Computed values

According to WC, the (100) surface of GaAl2P2Sb (I-4m2) (4.0 Å film) has an ionization potential (IP) of 4.89 eV.
At the hybrid DFT (HSE06) level, Ta5Mo (P-3m1) shows a D(E) averaged from about 0.2 eV below to about 0.2 eV above E_F of 0.899 states/eV per atom.
At the PET-MAD-S 1.6 (machine-learned potential) level, potassium replacing barium in BaMnAl3 (Pm-3m) (1 in 8) shows a substitution energy E_sub of 1.33 eV.
At the DFT (r2SCAN) level, MgZn7SSe7 (Cm) shows a length of lattice vector a of 11.32 Å, a unit cell dimension b of 8.008 Å and a c lattice constant of 9.812 Å.
According to hybrid DFT (HSE06), the (100) surface of GdAu2Si2 (I4/mmm) (8.5 Å film) has a net magnetization of 1.48 Bohr magnetons per atom.
According to hybrid DFT (HSE06), the Ti4TaRu (010) surface (C2/m) (6.7 Å film) (remark: doubtful: it includes the strain energy of another functional's geometry) has a surface energy σ of 2.34 J m⁻².
At the HSEsol level, the neutral indium vacancy in Y2InAlN4 (Pm) (32-atom cell) (remark: doubtful) shows a calculated largest energy gap near the Fermi level of 0.931 eV.
At the MS-B86bl level, a neutral Ni vacancy (16-fold site) in MgNi3 (P-4m2) (24-atom cell) shows a D(E) averaged from about 0.4 eV below to about 0.4 eV above E_F of 0.986 states/eV per atom.
According to r2SCAN+rVV10, La3MnGaS7 (P63) (remark: not the ground state) has a net magnetization of 0.42 Bohr magnetons per atom.
According to PET-OMat-S (machine-learned potential), Co3Si (Cmcm) has a mean atomic volume of 10.7 A^3/atom.
At the hybrid DFT (HSE06) level, the neutral zinc vacancy (site 1 of 2) in SrAg6Zn6 (C2/m) (26-atom cell, from the pure elements) (remark: doubtful: it includes the strain energy of another functional's geometry) shows a formation energy of 0.84 eV.
At the rev-vdW-DF2 level, a neutral Y-on-Pt antisite in YRhPt (Imma) (36-atom cell, from the pure elements) (remark: doubtful: it includes the strain energy of another functional's geometry) shows a formation energy of 1.84 eV.